{"compound": "PtCuAl4", "space_group": "Cmmm", "system": "at 3 gigapascals", "method": "r²SCAN", "density of states within about 0.2 eV of the Fermi level [states/eV per atom]": 0.308}
{"compound": "ZrS", "space_group": "P4/nmm", "method": "MS2", "density of states within about 0.2 eV of the Fermi level [states/eV per atom]": 0.619, "mean Fermi velocity [10⁵ m/s]": 5.030}
{"compound": "TaHf2NbSi4", "space_group": "Pmmm", "method": "PBE+rVV10L", "density of states within about 0.2 eV of the Fermi level [states/eV per atom]": 0.445}
{"compound": "FeI2 (iron(II) iodide)", "system": "ultrathin sheet, both in-plane lattice constants changed by +2.4%", "method": "GGA-PBE", "density of states within about 0.2 eV of the Fermi level [states/eV per atom]": 1.204, "spin polarisation near the Fermi level [%]": -100, "largest spin moment on one atom [μB]": 3.469, "energy relative to the unstrained cell [meV/atom]": 6.962, "mean in-plane stress, positive in tension [N/m]": 0.915}